Calculated properties

At the LDA level, Pb2ZnSTe2 [P-3m1, #164] (remark: doubtful: it includes the strain energy of another functional's geometry) shows an energy of formation of -0.34 eV/atom. According to r2SCAN, beta-cristobalite SiO2 [I-42d, #122] has an energy of formation of -3.05 eV/atom. Experimentally, SiO2 (crII) has a formation enthalpy of -910.7 kJ/mol, or -3.1463 eV/atom (298.15 K, crystalline, low-temperature phase).